First-principles data

Calculations on Co2ZnSi [P4/mmm] with r2SCAN yield a mean atomic volume of 11 A^3/atom.